DFT results

α-CdSO4 (space group Pmn21); r²SCAN; density: 4.71 g cm⁻³; energy relative to the most stable decomposition products: -92 meV atom⁻¹; cohesive energy: 4.10 eV/atom [observed: density 4.691 g/cm³ (given as specific gravity)]